Simulation summary

1. rock-salt ScS (#225), +2.4% axial strain in the [110] direction: r2SCAN meta-GGA lowest optical-branch frequency at the BZ center (negative for an imaginary mode) 302.9 cm^-1